Simulation summary

SrNiPdAs2 (space group I-4m2) by DFT-r2SCAN => electrons per atom (filled shells, As 4p) 3.9, band centre from the Fermi level (filled shells, As 4p) -3.94 eV
C30H24CdN4O8 (space group P-1) by r²SCAN+rVV10 => bulk modulus 18 GPa
Y2Cu3Ga (space group Imm2) by DFT-r2SCAN => reflectance (450 nm) 41 %, reflectance (550 nm) 65 %, reflectance (633 nm) 69 %, reflectance (650 nm) 70 %
Ti2FeIr2CuIn2 (space group P-4m2) by DFT-r2SCAN => mean Bader basin volume (Ti) 9.9 Å³, mean Bader basin volume (Fe) 13.6 Å³, mean Bader basin volume (Ir) 22.6 Å³, mean Bader basin volume (Cu) 13.6 Å³, mean Bader basin volume (In) 15.4 Å³
LaPtAl3 (space group Pnma) by DFT-r2SCAN => unscreened plasma energy of free electrons 3.31 eV, least unscreened plasma energy over polarisations 2.29 eV, lowest plasmon 14.49 eV, sunlight absorbed by an opaque piece 45 %, daylight through a 10 nm film 23 %, width of hyperbolic range 0.00 eV
SrPtP (space group P-6m2) by DFT-r2SCAN => plasma frequency 5.13 eV, rms Fermi velocity 7.57 ×10⁵ m/s, resistivity times mean free path 15.4 ×10⁻¹⁶ Ω m², lowest plasma frequency 1.52 eV, highest plasma frequency 6.18 eV, resistivity times mean free path along best axis 11.0 ×10⁻¹⁶ Ω m²
BaRuSn3 (space group I4mm) by DFT-r2SCAN => states at the Fermi level per eV per atom of its element (Ba 5d) 0.68, states at the Fermi level per eV per atom of its element (Ru 4d) 1.21, states at the Fermi level per eV per atom of its element (Sn 5s) 0.080, states at the Fermi level per eV per atom of its element (Sn 5p) 0.53
Sr2Cu3Si (space group Pmm2) by DFT-r2SCAN => mean Bader basin volume (Sr) 20.0 Å³, mean Bader basin volume (Cu) 23.0 Å³, mean Bader basin volume (Si) 26.1 Å³
Ba2InTeO6 (space group Fm-3m) by DFT-r2SCAN => electrons per atom (filled shells, Ba 5p) 5.9, band centre from the Fermi level (filled shells, Ba 5p) -13.45 eV, electrons per atom (filled shells, In 5s) 0.6, band centre from the Fermi level (filled shells, In 5s) -6.74 eV, electrons per atom (filled shells, In 5p) 0.7, band centre from the Fermi level (filled shells, In 5p) -6.04 eV
Ta4GaGeC2 (space group P-6m2) by DFT-r2SCAN => volume 14 Å³/atom
Ba3Sn2Ge4 (space group C2/m) by DFT-r2SCAN => colour CIELAB (L*) 74, colour CIELAB (a*) 1, colour CIELAB (b*) -2, colour CIELAB (C*) 2
KVI4 (space group P-1) by r²SCAN+U+rVV10 => formation energy -0.9 eV/atom
Ni2PtZn (space group I-4m2) by DFT-r2SCAN => interband ε2 (0.5 eV) 52, interband ε2 (0.75 eV) 42, interband ε2 (1 eV) 36, interband ε2 (1.25 eV) 32, interband ε2 (1.5 eV) 35, interband ε2 (2 eV) 26
Y2Ga9Al (space group P4/mmm) by DFT-r2SCAN => mean Bader charge (Y) 1.51 e, mean Bader charge (Ga) -0.43 e, mean Bader charge (Al) 0.85 e
Ca2Pd4Ga3Sn (space group P-4m2) by DFT-r2SCAN => permittivity at 633 nm (ε1) -15, permittivity at 633 nm (ε2) 11
LiH2As3O9 (space group P21/c) by DFT-r2SCAN => electrons per atom (filled shells, O 2p) 4.9, band centre from the valence band top (filled shells, O 2p) -2.37 eV
AuAsTe4 (space group C2/m) by r²SCAN+rVV10 => colour CIELAB (L*) 93, colour CIELAB (a*) 2, colour CIELAB (b*) 3, colour CIELAB (C*) 3
Ta2RuPt (space group I4/mmm) by DFT-r2SCAN => unscreened plasma energy of free electrons 6.32 eV, least unscreened plasma energy over polarisations 4.93 eV, lowest plasmon 14.26 eV, sunlight absorbed by an opaque piece 38 %, daylight through a 10 nm film 16 %, width of hyperbolic range 0.00 eV
Mg4ZrZn5 (space group P4/mmm) by DFT-r2SCAN => width of hyperbolic range 0.00 eV, mean interband ε2 from 800 to 2500 nm 70
WRu2Ir (space group Cmcm) by DFT-r2SCAN => interband ε2 (3 eV) 40, interband ε2 (5 eV) 14
BaYMnTe4 (space group P21/m) by r²SCAN+rVV10 => hole mass (along b) 0.050 m_e, hole mass (at 11° from the normal to the bc plane) 5.1 m_e, hole mass (at 11° from c) 12 m_e
HoNi4Au (space group F-43m) by DFT-r2SCAN => shear modulus 74.2 GPa, Young's modulus 194 GPa, Poisson ratio 0.30, density 12.1 g/cm³, hydrostatic bulk modulus 165 GPa, universal anisotropy index 0.04
SrRh2Si (space group P63/mmc) by DFT-r2SCAN => unscreened plasma energy of free electrons 3.30 eV, least unscreened plasma energy over polarisations 2.58 eV, lowest plasmon 11.84 eV, plasmonic quality −ε1/ε2 at 633 nm 0.29, sunlight absorbed by an opaque piece 40 %, daylight through a 10 nm film 29 %
CoNiGa2 (space group Fm-3m) by DFT-r2SCAN => formation energy -0.3 eV/atom
CdSb2S4 (space group C2/m) by DFT-HSE06 => calculated band gap 1.9 eV
Au2InAlTe4 (space group I-4) by r²SCAN+rVV10 => mean Bader basin volume (Au) 29.2 Å³, mean Bader basin volume (In) 24.5 Å³, mean Bader basin volume (Al) 9.0 Å³, mean Bader basin volume (Te) 39.3 Å³
SrYSi3 (space group Cmcm) by DFT-r2SCAN => wavelength (dip in reflectance) 440 nm, reflectance (dip in reflectance) 43 %
CaZrBi (space group P4/nmm) by r²SCAN+rVV10 => absorption of a small sphere in water (400 to 700 nm) 12 μm²/μm³, absorption of a small sphere in water (700 to 1350 nm) 4.3 μm²/μm³
InBrF (space group C2/m) by DFT-HSE06 => calculated least direct gap 3.45 eV, calculated band gap with spin-orbit coupling 3.24 eV
KTlF4 (space group P31) by r²SCAN + SOC => valence spin splitting 8 meV, valence spin splitting coefficient α 0.06 eV Å, conduction spin splitting 0.00 meV
Ca2AgWO6 (space group P1) by DFT-r2SCAN => field gradient Vzz (Ag) -9.25 ×10²¹ V/m², field gradient's asymmetry (Ag) 0.27, field gradient Vzz (W) -21.6 ×10²¹ V/m², field gradient's asymmetry (W) 0.18
LiPd6Bi (space group P4/mmm) by DFT-r2SCAN => interband ε2 (3 eV) 13, interband ε2 (5 eV) 5.3